Computed values

compound  symmetry  method  formation energy from the elements [eV atom⁻¹]
monoclinic Ba2AlS3Cl  P21/m  GGA-PBE  -1.86